Calculated properties

crystal, case, theory, remark, intensity-weighted mean harmonic frequency [cm^-1]
α-cristobalite SiO2(101) with 4.9 single silanols per nm², "band of the antisymmetric C-H stretch of CH3 bonded to Si (6 modes per cell) at the reacting site after the step O-H* + SiMe3(NMe2) → O-SiMe3* + HNMe2, 1.6 nm² cell", DFT (PBEsol), such values missed their lab check in r2SCAN+rVV10; the product may have lower forms, 3039